Calculated properties

We ran r²SCAN+rVV10 on the band of the Ge-H stretch of GeH2 bonded to Ge and Si (2 modes per cell) at the reacting site after the step Ge2H6(g) → Ge2H5* + H* (at two bonded surface atoms (bare Si and bare Si)) on otherwise H-covered Si(110) (1.3 nm² cell) (remark: the product may have lower forms) and found that its average length of the stretching bonds is 1.532 Å and its Cartesian force constant of the bonded pair projected onto the bond axis is 15.5 eV/Å².

When a 4-atom Pd cluster on θ-TaN(0001), with a full layer of NH in the places of the next N (unreacted with the surface) is calculated with DFT (PBEsol) (remark: the same calculation in r2SCAN+rVV10 missed its lab check; a lower flat form between the capping groups may have been missed; an idealized termination), the energy difference between heaped or upright and flat-lying structures (former minus latter) is -1.19 eV.

When the reaction Ru(acac)2(CO)2* → Ru(acac)2(CO)* + CO* on Ru(10-15) precovered with 5.9 CO per nm² (1.69 nm² cell, acac: acetylacetonate) is calculated with harmonic transition-state theory on rev-vdW-DF2 (remark: this method missed its lab check on clean surfaces' barriers; any barrier to entering the layer is left out; may be too fast, as any rise to the separated fragments isn't counted), the log10 of the reactive sticking coefficient at 300 °C, neglecting site blocking by the layer is 0.0.

We ran LAK on r²SCAN geometries on an In atom (with a share of the trapped electrons; neighbours O at 2.18, 2.24, 2.29 and 2.33 Å; nearest metal In at 3.00 Å; 2.67 Å from the defect) at an O vacancy holding one H (charge -1; as H on metal; the missing O was bonded to 3 In and 1 Ga; nearest metals In at 2.1 Å, In at 2.2 Å, Ga at 2.5 Å, In at 2.7 Å and In at 3.6 Å) in amorphous In-Ga-O with In:Ga = 3:1 (remark: such values missed their lab check, which had only other elements; a learned potential made the glass; it may ionize in a larger cell; metals trap two of the electrons, and in HSE06 such forms are almost never as stable as charge +1; the sign means little, as η is near 1) and found that its ¹¹⁵In NMR quadrupolar coupling parameter C_Q is -158 MHz and its electric-field-gradient (EFG) asymmetry η is 0.88.

We ran r2SCAN meta-GGA on interstitial O in amorphous In-Zn oxide (In:Zn = 5:1) (at a site where it rests at charge 0 as a peroxide ion, with O bonded to In at 2.19 Å, In at 2.20 Å, In at 2.64 Å, and O bonded to In at 2.13 Å, In at 2.29 Å) (remark: a learned potential made the glass; not checked against measurements, and a related check on crystals missed; a single hole may be bound too weakly; one site in one model; includes a lasting rearrangement of the glass; a lower form of another sort isn't counted) and found that its transition level ε(-/0) measured down from the CBM is 0.16 eV and its acceptor ionization energy (-/0) is 0.78 eV.

We ran r2SCAN meta-GGA on a Zn atom (bonded to 4 O; 2.86 Å from the defect) at an O vacancy holding two H (charge 0; as two H on metals; the missing O was bonded to 1 In and 3 Zn; nearest metals Zn at 1.8 Å, In at 1.9 Å, Zn at 2.0 Å, Zn at 3.2 Å and Zn at 3.2 Å) in amorphous InGaZnO₄ with a low mass density of 4.75 g cm⁻³ (remark: such values missed their lab check; a learned potential made the glass; includes a lasting rearrangement of the glass; the sign means little, as η is near 1) and found that its ⁶⁷Zn C_Q is -22.2 MHz and its electric-field-gradient (EFG) asymmetry η is 0.93.

We ran r²SCAN+rVV10 on the reaction O-Si(SiCl3)Cl2* + glycol → O-Si(SiCl3)Cl(OCH2CH2OH)* + HCl (co-reactant's ligand exchange; following O-H* + Si2Cl6 → O-Si(SiCl3)Cl2* + HCl; the grafted Si is bonded to one O of the surface; SiCl3 = trichlorosilyl) on α-cristobalite SiO₂(101) surface with 4.9 single silanol groups/nm² (computational cell spanning 1.63 nm^2) and found that its zero-point correction to the barrier height measured from the adsorbed reactants is -0.12 eV, its zero-point vibrational energy (ZPVE) correction to the transition state energy with respect to the isolated reactants is -0.01 eV, its ΔZPE of adsorption prior to reaction is 0.11 eV and its ZPE correction to the reaction energy from separated reactants to separated products is -0.07 eV.

When the aqueous oxidation of the Ge-Ge bond of Ge(OGeH3)3-GeH3 (a cluster model of germanium under its native oxide) by H2O2 (3 further explicit waters, etchant at 1 mol/L, multistep oxidation) is calculated with ωB97M-V/C-PCM//B3LYP-D4 (remark: this method missed its lab check), the Gibbs free energy of association of the separated reactants into the reactant complex at 25 °C is 30.3 kJ/mol, the relative Gibbs energy of the intermediate adduct (25 °C, separated reactants taken as zero) is 80.4 kJ/mol, the Gibbs free energy of TS2 (Ge–O formation, Ge–Ge and O–O cleavage, H transfer) relative to the separated reactants at 25 °C is 120.9 kJ/mol and the ΔG of the product complex vs. separated reactants (25 °C) is -345.3 kJ/mol.

We ran DD-r²SCAN on the (As_{N}–Nᵢ) defect complex in wurtzite GaN (#186) (total spin moment of 1 μB in the +2 charge state and 0 μB in the +1 charge state) (remark: it has rearranged away from the named sites; one charge is never the lowest (negative U); the pair isn't bound at some charges; such values missed their lab check) and found that its emission FWHM at 0 K for electron capture in charge state +2 is 0.42 eV and its spectral width of the emission at T = 0 K (h⁺ capture, initial q = +1) is 0.39 eV.

When the band of the O-H stretch of hydrogen-bonded OH bonded to two Hf and Mo (one mode per cell) at the reacting site after the step N-H* + MoO2Cl2 → N-MoO2Cl* + HCl on amine-functionalized monoclinic HfO₂(001) (3.8 bridging NH₂ per nm², 3.8 bridging OH per nm²) (slab model with a cell area of 1.1 nm²) is calculated with rev-vdW-DF2 (remark: the product may have lower forms), the average length of the stretching bonds is 0.983 Å.

When an ordered monolayer of the thiol C4H10S (R-SH → RS* + H*, R = butyl, H* on a surface anion) on bare (110) surface of RuO₂ (3.4 molecules per square nanometre, with 2 in the computational cell) is calculated with BEEF-vdW on rev-vdW-DF2 geometries (remark: not checked against measurements; r2SCAN+rVV10's magnetism here may be an artefact; without spin, though the layer may be magnetic), the per-molecule reaction energy ΔE_r (from the uncoated surface and gaseous reactant, ΔE_r < 0 favorable) is -1.80 eV.

We ran optB86b-vdW on r²SCAN geometries on dissolved Sb in RuTi (Pm-3m) (rich limits set by the pure elements or spontaneous vacancies, ignoring other compounds) (remark: the same calculation in r2SCAN missed its lab check; this route is in doubt) and found that its activation energy for Ru-vacancy-mediated diffusion at equilibrium under Ru-rich conditions, referenced to the most stable site is 8.96 eV and its equilibrium activation energy Q for diffusion via Ru vacancies in the Ti-rich limit, measured from its lowest-energy site is 4.95 eV.